Crystal; Case; Functional; Remark; Hf 4f7/2 BE shift from the substrate signal [eV]; Initial-state component of the Hf 4f7/2 binding energy shift with respect to the substrate line [eV]; Final-state component of the Hf 4f7/2 CLS (referenced to the substrate line) [eV]
clean monoclinic HfO2(001) surface; "surface Hf atom (bonded to 5 O, and to O of the adsorbate; 0.8 Å below the adsorbate-free surface's top heavy atom; one of 2 alike) beside intact adsorbed O3, coverage = 0.95/nm2"; r2SCAN ΔSCF on r2SCAN+rVV10 geometries; "its lab check passed, but had no case like this; the surface is metastable, as it has a lower form; at best metastable, as a reacted form is lower; a bond of the surface opens; less sure for a transition metal in a compound"; 0.00; -0.15; 0.15